the monoanion [Ru(C2O4)(OH)(H2O)3]⁻ in water solution (octahedral, singlet, ligand bound by 2 carboxyl O; ligand, in any protonation state: oxalate) was studied in B3LYP-D4/C-PCM with 12 explicit outer waters, where its mean length of the Ru–O bonds to the ligand's carboxyl donors equals 2.091 Å, its mean Ru–OH bond distance equals 2.111 Å, its d_avg(Ru–OH₂) equals 2.175 Å, its number of H-bonds donated to outer-shell waters equals 7 and its total number of HBs accepted from the outer solvating waters equals 9.